First-principles data

Within DFT-r2SCAN, Y2NiAu (space group Amm2) is found to have a ΔH_f of -0.64 eV atom⁻¹.
SrPtCu2 (space group Pmmn) was studied in DFT-r2SCAN, where its DOS at E_F with SOC equals 0.33 per eV per atom.
Sc2NbAlB8 (space group P6/mmm) was studied in DFT-r2SCAN (remark: metallic, and in good metals electrons carry most of the heat), where its B/G equals 1.36, its longitudinal speed of sound equals 9.94 km/s, its S-wave velocity V_S equals 6.06 km/s, its average sound velocity equals 6.69 km/s, its T_D equals 946 K and its minimum lattice contribution to the thermal conductivity equals 2.8 W/m-K.
Within DFT-r2SCAN, La3RhGa (space group C2/m) is found to have a plasma frequency ω_p of 1.92 eV, a root-mean-square Fermi velocity of 2.32 ×10⁵ m/s, a ρλ of 33.1 ×10⁻¹⁶ Ω m², a ħω_p,min of 1.75 eV, a highest plasma frequency ω_p in any direction of 2.01 eV and a product of resistivity and electron mean free path along the most favourable axis of 30.3 ×10⁻¹⁶ Ω m².